Q: What does RPBE//rev-vdW-DF2 give for the reaction Ti(NH3)Br4* → Ti(HBr)(NH2)Br3* on N/Ti-terminated TiN(100) (remark: this method puts whole depositions too far uphill; a bond is so stretched that an adsorbate may be little more than its pieces)?
A: The ΔE_rxn (species adsorbed separately) is 1.23 eV.

Task: estimate the r²SCAN+rVV10//rev-vdW-DF2 result for the reaction Rh(Me-amd)(CO)* → Rh(Me-amd)* + CO* on Si-terminated MnP-type RhSi(011) (axes b < a < c) (Me-amd: N,N'-dimethylacetamidinate) (remark: this method puts whole depositions too far uphill).
Answer: ΔE_rxn (species adsorbed separately) 0.67 eV

Task: estimate the r²SCAN+rVV10 result for the reaction Hf(OtBu)4 → C16H35HfO4* + H* (by C-H scission; Hf(OtBu)4 = tetrakis(tert-butoxo)hafnium) at a full inhibitor layer of ethanol (bound by EtOH → C2H5O* + ½ H2; 6.7 per nm²), less one molecule per cell, on W(110) (clean surface) (lateral cell area: 1.48 nm²) (remark: not checked against measurements; the inhibitors move aside, over an unknown barrier; the reference layer relaxed to a lower form).
Answer: reaction energy from the separated reactants to the adsorbed products 0.24 eV

Task: estimate the rev-vdW-DF2 result for the formation of Mo(NH2)* and CO* from Mo(NH2)(CO)* on the Mo/N-terminated (001) facet of β-phase Mo2N (remark: this method puts whole depositions too far uphill).
Answer: ΔE_rxn (species adsorbed separately) 0.35 eV